DFT results

formula; symmetry; method; density of electronic states g(E) within roughly 0.2 eV on either side of the Fermi level [states/eV per atom]; G_VRH [GPa]; polycrystalline Young's modulus (Hill) [GPa]; elastic stiffness c11 [GPa]; elastic stiffness c12 [GPa]; elastic stiffness c13 [GPa]
Ta2ZrWC3; R3m, No. 160; DFT-PBEsol; 0.428; 125.1; 327.3; 483.6; 162.1; 197.5